## Sn4Se5S3 (Cm), -2% biaxial strain in the (010) plane
r2SCAN meta-GGA results
longest S–neighbour distance in the first coordination sphere: 2.610 Å
strain perpendicular to the (010) plane: 1.121 %

## ZrHf2S6 (C2/m), -3% biaxial strain in the (001) plane
PBE+D3(BJ) results
longest S–neighbour distance in the first coordination sphere: 2.534 Å
strain perpendicular to the (001) plane: 1.030 %

## Cs2FeGaS4 (C2), -1.5% biaxial strain in the (001) plane
DFT-LDA results
longest S–neighbour distance in the first coordination sphere: 2.266 Å
strain perpendicular to the (001) plane: 0.618 %

## paraelectric SbSI, +2.4% uniaxial strain along [010]
r2SCAN+D3(BJ) results
longest S–neighbour distance in the first coordination sphere: 2.710 Å
⟨ε⊥⟩: -0.766 %